## NaBaP3O9 (P2_12_12_1)
SCAN results
E_form: -2.7 eV/atom